formula; system; functional; remark; bond length Zn-C [Å]; bond length Zn-O (to the surface) [Å]; bond length Zn-Ge (to the surface) [Å]; height above the adsorbate-free surface's top heavy atom [Å]
OH/H-terminated Si0.5Ge0.5(100) (OH on Si and H on Ge of each dimer, alternating sides along the row); "Zn atom (in C2H5Zn; bonded to C, and to O and Ge of the surface) of reacted ZnEt2 (split into C2H5Zn (on Ge and O) and C2H5 (on Si)), at a coverage of 0.82/nm²"; r2SCAN+rVV10; "one random arrangement of the alloy; other products may be lower"; 1.95; 2.22; 2.34; 0.7